1. hexagonal Sb2Te (P-3m1): rev-vdW-DF2 D(E) averaged from about 0.4 eV below to about 0.4 eV above EF 0.167 states/eV per atom
2. cubic PdAl (P213), Ru_Pd defect, site fraction 1/16: r2SCAN D(E) averaged from about 0.4 eV below to about 0.4 eV above EF 0.333 states/eV per atom
3. monoclinic Sr4AsPClBr (P2/m): r2SCAN bulk modulus 32 GPa
4. CeSbTe, (001)-cut slab, with a thickness of about 9 Å: WC largest local magnetic moment (spin contribution) 0.600 Bohr magnetons
5. HfZrZn4 (F-43m), Ti substituting for Hf, 1 in 4: PET-OMat-S (machine-learned potential) substitution energy 0.04 eV
6. monoclinic Rb3LuF6 (C2/m): PET-MAD-S 1.6 (machine-learned potential) (remark: without LO-TO splitting) highest phonon wavenumber at q = 0 (without LO–TO splitting) 472 1/cm
7. tetragonal Ca2Ni3AgSb4 (P-4m2), Pt_Ag defect, site fraction 1/4: HISS D(E) averaged from about 0.4 eV below to about 0.4 eV above EF 0.338 states/eV per atom
8. trigonal ditungsten carbide (W2C) (P-31m), Cd_W defect, site fraction 1/18: PBEsol D(E) averaged from about 0.4 eV below to about 0.4 eV above EF 0.484 states/eV per atom
9. monoclinic CdZn3S3Se (Cm), (010) facet, 5.9 Å slab: N12-SX ionization potential 6.58 eV
10. tetragonal InGaTe2 (I4/mcm), (101) facet, 13.0 Å slab: PBEsol mean distance to the closest neighbouring atom 2.749 Å, film thickness t from the outermost nuclear positions 11.61 Å, minimum distance between any two atoms 2.488 Å
11. ZnC4H2O4 (C2/c), Si substituting for C (next to 1 H), 1 in 16: PBEsol a 6.969 Å, b lattice parameter 6.555 Å, lattice constant c 13.68 Å, average distance from the dopant atom to the nearest neighboring atom 1.482 Å, atomic volume change ΔΩ/Ω0 -0.797 %
12. rhombohedral HfTa2Nb2 (R-3m), (10-10) facet, 10.9 Å slab: PBEsol E_vac − EF 3.81 eV